Calculated properties

| crystal | space group | system | method | remark | result |
|---|---|---|---|---|---|
| single Ir-for-Ni substitution 0.5 Å under the mixed Ni–Si termination of NiSi(111) | - | axes b < a < c | rev-vdW-DF2 | - | height of Ir above the clean surface's top atoms -0.40 Å; displacement of Ir from the lattice site 0.13 Å; distance from Ir to the nearest Si 2.34 Å; distance from Ir to the nearest Ni 2.69 Å; Bader charge of Ir -1.43 e; largest displacement of a host atom 0.12 Å |
| bare (111)-oriented iridium surface | - | C atom (bonded to 3 H and N; one of 4 alike) of intact adsorbed SiMe2(NMe2)2, coverage 0.98 per nm² | PBEsol ΔSCF on r²SCAN+rVV10 geometries | not checked against measurements | core-level C 1s binding-energy shift (relative to C bonded to 3 H and N in gaseous SiMe2(NMe2)2, after adding the adsorbate-free surface's work function) 0.10 eV |
| gaseous SnH2F2 | - | name: difluorodihydridotin | ωB97X-D3(BJ) | - | Sn-H distance (center to ligand) 1.686 Å; Sn-F distance (center to ligand) 1.911 Å; F-Sn-F angle 103 degrees; F-Sn-H angle 107 degrees; H-Sn-H angle 123 degrees |
| amorphous Si3N4 with 4.3 NH2 and 4.3 NH per nm² | - | reaction [C4H8O]* + Ru(PhEt)(Et-chd) → [C4H8O]Ru(PhEt)* + Et-chd (Ru(PhEt)(Et-chd) = (1-ethyl-1,4-cyclohexadiene)(ethylbenzene)ruthenium) at a full inhibitor layer of butanal (bound by butanal → C4H8O*; 0.9 per nm²), 1.16 nm² cell | optB88-vdW//r²SCAN+rVV10 | not checked against measurements; a spectator ligand has slipped on or left its metal; from a constrained structure, not a true saddle; its edge-sharing tetrahedra may be unusually reactive; one patch of a glass that a learned potential made; the constraint may raise the top; the slab has a lower form | transition-state energy (relative to the separated reactants) 2.30 eV; activation barrier (from the adsorbed state) 3.60 eV |
| the aqueous equilibrium C4H4O5²⁻ ⇌ C4H3O5³⁻ + H⁺ | - | ligand, in any protonation state: L-malate | PBE0-D3(BJ)/SMD//B3LYP-D4 with 12 explicit outer waters | the method's mean absolute error on like measurements is 1.6 log units | pKa at 25 °C 14.0 |
| HexSH adsorbed on bare Co(0001) | - | coverage 0.68 per nm², reacted: split into C6H13S (on Co) and H (on Co), 1 S-H bond opened | vdW-DF2 | the same calculation in r2SCAN+rVV10 missed its lab check; other products may be lower | reactive adsorption energy from the gas (negative if exothermic) -1.57 eV |
| amorphous WO3 with 4.1 OH per nm² (a model of tungsten's native oxide) | - | reaction EtOH → OEt* + H* (by O-H scission; EtOH = ethanol), 1.46 nm² cell, gas at 10 Pa | transition-state theory on ωB97M-V//r²SCAN+rVV10 | r2SCAN+rVV10 missed its lab check on sticking probabilities; one patch of a glass that a learned potential made; the product can fall back, so it assumes a further step that takes 1 s; with estimated vibrations | log10 of the net rate per site in s⁻¹, ignoring competing reactions (150 °C) -6.7; log10 of the net rate per site in s⁻¹, ignoring competing reactions (250 °C) -8.0; log10 of the net rate per site in s⁻¹, ignoring competing reactions (350 °C) -8.8; log10 of the net rate per site in s⁻¹, ignoring competing reactions (450 °C) -9.4 |
| amorphous In-Zn-O with In:Zn = 1:2 | - | Zn atom (neighbours O at 1.86 and 1.89 Å; nearest metal Zn at 2.65 Å; 2.22 Å from the defect) with the most spin in its sphere at an O vacancy holding one H (charge 0; as H on metal; the missing O was bonded to 1 In and 3 Zn; nearest metals Zn at 2.0 Å, Zn at 2.2 Å, Zn at 2.3 Å, In at 2.4 Å and Zn at 2.7 Å) | DFT-r2SCAN | a learned potential made the glass; it may ionize in a larger cell; this form is never the stable one in HSE06 | net s spin on the atom (in its PAW sphere) 0.062 electrons; net p spin on the atom (in its PAW sphere) 0.059 electrons; net d spin on the atom (in its PAW sphere) 0.018 electrons |
| gas-phase bond fission of GeClI3 yielding GeClI2 + I | - | - | CCSD(T)//ωB97X-D3(BJ) | not checked against measurements | bond dissociation energy at 0 K 2.34 eV |
| 2H-AlN | - | Ca dopant on an Al site (CaAl), charge -1 | PBEsol (partly with r²SCAN force constants) + T-matrix | not checked against measurements; the defect's scattering is probably a little low; a weak resonance can come from the cell's size | resonant phonon-scattering frequency 4.4 THz |
| gaseous HfOI2 | - | name: diiodooxohafnium | B2GP-PLYP-D3(BJ)//ωB97X-D3(BJ) | not checked against measurements | vertical ionization energy 9.86 eV; adiabatic ionization energy 9.28 eV; adiabatic electron affinity 2.23 eV |
| InGaZnO4 (R3m) with Ca on 11.1% of the Zn sites (1.4×10²¹ cm⁻³) | - | crystal with Ga and Zn in separate layers, periodic array of neutral dopants, at the undoped r2SCAN lattice, no spin-orbit coupling | DFT-r2SCAN | the same calculation in HSE06 missed its lab check | calculated change in the band gap on doping (between the host-like band edges) 0.156 eV |
| Ga-O bond breaking by HCl(aq) in Ga2O3 modeled as a GaF2(H2O)-OGa(OH)2(H2O) cluster | - | 3 further explicit waters, etchant at 1 mol/L, its parts already together, a path on which the metal first binds the new group | LC-ωPBE-D3(BJ)/SMD//B3LYP-D4 | this method missed its lab check; includes the metal's uptake of water; the metal may hold too few waters; forms with a further bridge, which can be much lower, were left out | Gibbs energy of the reactant complex relative to the separated reactants (25 °C) -38.7 kJ/mol; Gibbs energy of the first transition state relative to the separated reactants (Ga-Cl forms, 25 °C) 1.7 kJ/mol; Gibbs energy of the intermediate relative to the separated reactants (with the bond whole and a new group other than water on the metal, 25 °C) -45.8 kJ/mol; Gibbs energy of the second transition state relative to the separated reactants (Ga-O breaks, 25 °C) -8.9 kJ/mol; Gibbs energy of the product complex relative to the separated reactants (25 °C) -27.0 kJ/mol |
| CdS | F-43m | 1/2[1-10](110) slip | DFT-r2SCAN | not checked against measurements | unstable stacking fault energy (relaxed only along the normal) 658 mJ/m²; fraction of the slip at the energy's maximum (relaxed only along the normal) 0.5; greatest restoring stress (relaxed only along the normal) 5.43 GPa |
| gas-phase reaction BMe3(AsH3) → BMe3 + AsH3 | - | - | ωB97M-V//PBE0-D3(BJ) | this method missed its lab check; a ligand is only loosely held | bond dissociation enthalpy at 298 K 3.8 kJ/mol; Gibbs energy of reaction at 298 K and 1 bar -25 kJ/mol; Gibbs energy of reaction at 500 K and 1 bar -48 kJ/mol; Gibbs energy of reaction at 700 K and 1 bar -71 kJ/mol |
| amorphous SiO2 film surface with an areal OH density of 4.1/nm² | - | reaction O-H* + Ru(PhEt)(Et-chd) → O-Ru(PhEt)(Et-chd·H)* (Ru(PhEt)(Et-chd) = (1-ethyl-1,4-cyclohexadiene)(ethylbenzene)ruthenium) at a full inhibitor layer of butylphosphonic acid (bound by BuPO3H2 + OH* → PC4H10O3* + H2O; 3.4 per nm²), less one molecule per cell,, 1.45 nm² cell | r²SCAN+rVV10 | a spectator ligand has slipped on or left its metal; an unconfirmed saddle; one patch of a glass that a learned potential made; the slab has a lower form | reacting H-C distance at the transition state 1.38 Å; reacting Ru-O distance at the transition state 3.11 Å; reacting O-H distance at the transition state 2.12 Å; reacting Ru-C distance at the transition state 2.14 Å |